First-principles data

Calculations on orthorhombic ordered Mg0.5Hg0.5Te in Pmn2_1 with r²SCAN-L yield a harmonic average of the effective mass of holes over crystal directions of 0.600 m_0.